formula, case, functional, remark, result
gaseous O2, name: oxygen, B2GP-PLYP-D3(BJ)//ωB97X-D3(BJ), not checked against measurements, vertical ionization energy 12.38 eV; first VDE of the corresponding monoanion 0.67 eV
"freestanding Hf₀.₅Zr₀.₅O₂ membrane with (100) faces and 6 cation layers, derived from the polar oIII polymorph (Pca2_1)", "polarization along c, alternating Hf/Zr cation planes, 2×1 cell, bare surfaces", one-shot HSE06 on r2SCAN+rVV10 orbitals and geometries, not checked against measurements; the k-mesh can miss a band edge, "electron affinity (EA) based on the bulk conduction band edge, on the face with positive polarisation charge 2.83 eV; EA (bulk band edge, negative polar face) 3.55 eV"